Compound  Symmetry  Functional  Remark  Total magnetic moment per atom [Bohr magnetons per atom]
AgCu2SbS4  I-42m  optB86b-vdW  -  0.0
wurtz-stannite Cu2HgSiSe4  -  r2SCAN  -  0.0
Sc2Ir3Ga9  Cmcm, #63  r2SCAN  -  0.0
HfAu3  Pmmn, #59  r2SCAN  -  0.0
Gd2CoSn6  Cmmm  r2SCAN  -  0.0
CaGeSe2  Pm, #6  r2SCAN  -  0.0
columbite-type cadmium metavanadate  -  r2SCAN  -  0.0
monoclinic Nb6C5  C2/m, #12  r2SCAN  -  0.0
Rb3AuPb4  Pmmn, #59  r2SCAN  -  0.0
L21 Ni2HfAl  -  r2SCAN  -  0.0
MnSc2O4  Fd-3m, #227  r2SCAN  -  0.0
Gd3AuO6  P-1, #2  r2SCAN  -  0.0
CrTiO4  I4_1/amd, #141  r2SCAN+U  -  0.3
Ag2GeTeS2  Cmc2_1, #36  r2SCAN+rVV10  -  0.0
V2SiC  P6_3/mmc, #194  r2SCAN  -  0.0
Zr5AlSn2  I4/mcm, #140  r2SCAN  the magnetic order is undecided  0.1
Pd2Ag2Zn  I4/mmm, #139  r2SCAN  -  0.0
KV3O7  Pmmn  r2SCAN  the magnetic order is undecided  0.2
defect chalcopyrite zinc thiogallate  I-4, #82  HSE06+D3  -  0.0
SrCu2GeSe4  Ama2, #40  r2SCAN+rVV10  -  0.0
ScZnIn  P-62m, #189  r2SCAN  -  0.0
cryolite-type potassium hexafluoroyttrate  P2_1/c, #14  r2SCAN0  -  0.0
Y3As2Te  Immm  r2SCAN+rVV10  -  0.0
LaOI (lanthanum oxyiodide)  P4/nmm, #129  HSE06+D3  -  0.0